sX-LDA predicts that Sr2SH2 (P-3m1) (+6.75% shear strain between [1-100] and [0001]) has an onset energy of strong light absorption (abs. coeff. 10/μm) of 3.701 eV, an optical reflectivity at a wavelength of 589 nm of 12.27 %, a RI at 589 nm of 2.078, an absorption index k at 589 nm of 0.000, a RI at 193 nm of 2.211 and an absorption index k at 193 nm of 1.180.
hybrid DFT (HSE06) gives ZnPbHg6Se8 (Pm) an onset energy of strong light absorption (abs. coeff. 10/μm) of 2.077 eV, an optical reflectivity at a wavelength of 589 nm of 30.11 %, a RI at 589 nm of 3.346, an absorption index k at 589 nm of 0.511, a RI at 193 nm of 2.069 and an absorption index k at 193 nm of 1.393.
DFT (r2SCAN) gives α-Al2SrO4 (-1.5% biaxial strain in the (010) plane, other dimensions held) an onset energy of strong light absorption (abs. coeff. 10/μm) of 6.521 eV, an optical reflectivity at a wavelength of 589 nm of 6.426 %, a RI at 589 nm of 1.679, an absorption index k at 589 nm of 0.000, a RI at 193 nm of 2.003 and an absorption index k at 193 nm of 0.133. Measurements on unstrained Al2SrO4 (P21) find a refractive index of 1.663 (at 589 nm, greatest principal value).
GW (G₀W₀@r2SCAN) gives ordered In0.5Al0.5BN2 (P3m1) an onset energy of strong light absorption (abs. coeff. 10/μm) of 4.489 eV, an optical reflectivity at a wavelength of 589 nm of 17.47 %, a RI at 589 nm of 2.435, an absorption index k at 589 nm of 0.050, a RI at 193 nm of 2.559 and an absorption index k at 193 nm of 0.503.
hybrid DFT (HSE06) gives MoHgO4 (P2/c) an onset energy of strong light absorption (abs. coeff. 10/μm) of 3.900 eV, a RI at 589 nm of 2.362, an absorption index k at 589 nm of 0.000, a RI at 193 nm of 1.934 and an absorption index k at 193 nm of 1.380.
MN12-SX predicts that Pb4SSe2Te (Fmmm) has an onset energy of strong light absorption (abs. coeff. 10/μm) of 2.037 eV, an optical reflectivity at a wavelength of 589 nm of 46.88 %, a RI at 589 nm of 5.274, a RI at 193 nm of 0.746 and an absorption index k at 193 nm of 1.678.
mBJ gives SiO2 (P6322) (-2.4% uniaxial strain along [11-20]) an onset energy of strong light absorption (abs. coeff. 10/μm) of 10.78 eV, an optical reflectivity at a wavelength of 589 nm of 2.262 %, a RI at 589 nm of 1.354, an absorption index k at 589 nm of 0.000, a RI at 193 nm of 1.406 and an absorption index k at 193 nm of 0.000. Experiment gives unstrained SiO2 (amorphous) a refractive index of 1.46 (glass).
DFT (PBEsol) gives As4GeS8 (F-43m) (at 3 GPa) an onset energy of strong light absorption (abs. coeff. 10/μm) of 1.570 eV, an optical reflectivity at a wavelength of 589 nm of 38.85 %, a RI at 589 nm of 4.228, an absorption index k at 589 nm of 0.570, a RI at 193 nm of 1.345 and an absorption index k at 193 nm of 2.243.
DD-r2SCANH gives SnRb2Cl4I2 (I4/mmm) an onset energy of strong light absorption (abs. coeff. 10/μm) of 4.756 eV, an optical reflectivity at a wavelength of 589 nm of 7.731 %, a RI at 589 nm of 1.770, an absorption index k at 589 nm of 0.000, a RI at 193 nm of 1.954 and an absorption index k at 193 nm of 0.047.
Hartree-Fock predicts that VNbCaO6 (Cm) (+3% shear strain between [010] and [100]) has an onset energy of strong light absorption (abs. coeff. 10/μm) of 12.51 eV, an optical reflectivity at a wavelength of 589 nm of 6.274 %, a RI at 589 nm of 1.668, an absorption index k at 589 nm of 0.000, a RI at 193 nm of 1.740 and an absorption index k at 193 nm of 0.000.
DFT (r2SCAN) gives antiperovskite Sr3SnO (Pm-3m) an onset energy of strong light absorption (abs. coeff. 10/μm) of 1.035 eV, an optical reflectivity at a wavelength of 589 nm of 33.87 %, a RI at 589 nm of 3.240, an absorption index k at 589 nm of 1.273, a RI at 193 nm of 1.016 and an absorption index k at 193 nm of 1.408.
hybrid DFT (HSE06) predicts that CdPbHg6Se8 (Pm) has an onset energy of strong light absorption (abs. coeff. 10/μm) of 2.061 eV, an optical reflectivity at a wavelength of 589 nm of 29.82 %, a RI at 589 nm of 3.309, an absorption index k at 589 nm of 0.541, a RI at 193 nm of 2.155 and an absorption index k at 193 nm of 1.284.
hybrid DFT (HSE06) gives HfSrS3 (R-3) an onset energy of strong light absorption (abs. coeff. 10/μm) of 3.634 eV, an optical reflectivity at a wavelength of 589 nm of 17.84 %, a RI at 589 nm of 2.463, an absorption index k at 589 nm of 0.000, a RI at 193 nm of 2.346 and an absorption index k at 193 nm of 1.080.
PBE0 predicts that SeO2 (Pmc21) (+1.5% biaxial strain in the (100) plane, other dimensions held) has an onset energy of strong light absorption (abs. coeff. 10/μm) of 6.309 eV, an optical reflectivity at a wavelength of 589 nm of 10.25 %, a RI at 589 nm of 1.942, an absorption index k at 589 nm of 0.000, a RI at 193 nm of 3.149 and an absorption index k at 193 nm of 0.360. In experiments on unstrained SeO2 (P42/mbc), the refractive index is 1.76 (at 589 nm).
r2SCAN0 predicts that In2PbZrO6 (R3) has an onset energy of strong light absorption (abs. coeff. 10/μm) of 5.170 eV, an optical reflectivity at a wavelength of 589 nm of 12.25 %, a RI at 589 nm of 2.077, an absorption index k at 589 nm of 0.000, a RI at 193 nm of 2.773 and an absorption index k at 193 nm of 0.571.
r2SCAN+D3(BJ) predicts that Lu2S3 (Pnma) has an onset energy of strong light absorption (abs. coeff. 10/μm) of 2.658 eV, an optical reflectivity at a wavelength of 589 nm of 26.88 %, a RI at 589 nm of 3.140, a RI at 193 nm of 2.650 and an absorption index k at 193 nm of 2.152.
DD-r2SCANH gives CuAg3S2 (I41/a) (-1.6% biaxial strain in the (001) plane) an onset energy of strong light absorption (abs. coeff. 10/μm) of 2.541 eV, an optical reflectivity at a wavelength of 589 nm of 28.80 %, a RI at 589 nm of 3.306, a RI at 193 nm of 1.969 and an absorption index k at 193 nm of 1.664.
DFT (r2SCAN) gives Ga2SiSe (I-42d) an onset energy of strong light absorption (abs. coeff. 10/μm) of 2.069 eV, an optical reflectivity at a wavelength of 589 nm of 40.68 %, a RI at 589 nm of 4.451, an absorption index k at 589 nm of 0.545, a RI at 193 nm of 1.307 and an absorption index k at 193 nm of 2.562.
HLE16 predicts that NbCuO3 (P21/c) (+2% biaxial strain in the (001) plane, other dimensions held) has an onset energy of strong light absorption (abs. coeff. 10/μm) of 1.530 eV, an optical reflectivity at a wavelength of 589 nm of 32.81 %, a RI at 589 nm of 2.976, an absorption index k at 589 nm of 1.382, a RI at 193 nm of 1.367 and an absorption index k at 193 nm of 0.956.
r2SCAN+rVV10 predicts that W2AlNaO8 (P-3m1) has an onset energy of strong light absorption (abs. coeff. 10/μm) of 5.257 eV, an optical reflectivity at a wavelength of 589 nm of 10.03 %, a RI at 589 nm of 1.927, an absorption index k at 589 nm of 0.000, a RI at 193 nm of 1.846 and an absorption index k at 193 nm of 0.994. Measurements on W2AlNaO8 (orthorhombic) find a refractive index of 1.658 (at 589 nm, least principal value).
DFT (PBEsol) gives CaSbO3 (R-3) (+3% shear strain between [11-20] and [0001]) an onset energy of strong light absorption (abs. coeff. 10/μm) of 2.024 eV, an optical reflectivity at a wavelength of 589 nm of 30.83 %, a RI at 589 nm of 3.320, an absorption index k at 589 nm of 0.732, a RI at 193 nm of 2.068 and an absorption index k at 193 nm of 1.103.
DFT (PBEsol) predicts that MnGa2Se4 (I-4) (+0.5% uniaxial strain along [001]) has an onset energy of strong light absorption (abs. coeff. 10/μm) of 2.222 eV, an optical reflectivity at a wavelength of 589 nm of 32.93 %, a RI at 589 nm of 3.672, an absorption index k at 589 nm of 0.266, a RI at 193 nm of 1.860 and an absorption index k at 193 nm of 1.999.
TPSS gives ordered Mg2Zn0.5Hg0.5As2 (P3m1) (-3% uniaxial strain along [0001]) an onset energy of strong light absorption (abs. coeff. 10/μm) of 1.408 eV, an optical reflectivity at a wavelength of 589 nm of 43.44 %, a RI at 589 nm of 4.402, an absorption index k at 589 nm of 1.396, a RI at 193 nm of 0.918 and an absorption index k at 193 nm of 2.408.
HSE06+D3 predicts that 4H-SnS2 (P63mc) (+2% uniaxial strain along [11-20], other dimensions held) has an onset energy of strong light absorption (abs. coeff. 10/μm) of 3.629 eV, an optical reflectivity at a wavelength of 589 nm of 20.38 %, a RI at 589 nm of 2.646, an absorption index k at 589 nm of 0.000, a RI at 193 nm of 2.789 and an absorption index k at 193 nm of 1.977. Measurements on unstrained SnS2 (P-3m1) find a refractive index of 2.16 (along c).